DFT results

crystal & symmetry & method & remark & formation energy per atom [eV atom⁻¹] \\
\hline
YPd$_2$As$_2$ & P$\bar{3}$m1 & AM05 & - & -0.81 \\
ScPt$_2$In & Cmcm & SevenNet-0 (machine-learned potential) & - & -0.97 \\
Ag$_2$HgCl$_2$Br$_2$ & C2 & DFT-r2SCAN & - & -0.61 \\
NaSrTeI & R3m & DFT-PBEsol & - & -1.50 \\
Cs$_2$ZnO$_2$ & Ibam & SevenNet-0 (machine-learned potential) & - & -1.25 \\
Ca$_3$CoC$_4$ & C2/m & mBEEF & - & -0.14 \\
Ti$_2$GeO & R3m & DFT-HSE06 & - & -1.38 \\
Zr2ZnGa & P4/mmm & optB88-vdW & doubtful: it includes the strain energy of another functional's geometry & -0.39 \\
Hg2Cd2S3Se & P3m1 & DFT-PBEsol & - & -0.40 \\
ZnScGaSe$_2$STe & P1 & DFT-r2SCAN & - & -1.01 \\
ordered Sn$_{0.2}$Si$_{0.8}$C & I$\bar{4}$m2 & DFT-PBEsol & - & 0.00 \\
Ca$_2$SeF$_2$ & I4/mmm & DFT-HSE06 & doubtful: it includes the strain energy of another functional's geometry & -3.26 \\
Ga$_2$Al$_2$PBi$_3$ & Amm2 & DFT-r2SCAN & - & -0.08 \\
In$_2$GaAlP$_4$ & Pmm2 & r2SCAN+D3(BJ) & doubtful: it includes the strain energy of another functional's geometry & -0.46 \\
TaIr$_5$ & C2/m & r2SCAN+rVV10 & - & -0.38 \\
RaHfO3 & Pm-3m & DFT-r2SCAN & - & -3.57 \\
Rb$_3$CO$_3$F & P6$_3$/m & DFT-PBEsol & - & -2.00 \\
MgCd$_2$HgTe$_4$ & Pm & PET-OMat-S (machine-learned potential) & - & -0.49 \\
InAl$_3$P$_2$Sb$_2$ & R3m & PET-OMat-S (machine-learned potential) & - & -0.26 \\
Cs$_2$KOCl & P4/mmm & SevenNet-l3i5 (machine-learned potential) & - & -1.34 \\
CaPbCdO$_2$Br$_2$ & Cm & DFT-HSE06 & - & -1.64 \\
ordered Hg$_{0.75}$Zn$_{0.25}$S & I$\bar{4}$2m & DFT (LDA) & - & -0.44 \\
Ca$_3$MgAg$_5$La$_3$ & Imm2 & DFT-r2SCAN & - & -0.26 \\
ordered Hf$_{0.25}$Ti$_{0.75}$C & Pm$\bar{3}$m & DFT-r2SCAN & - & -1.02 \\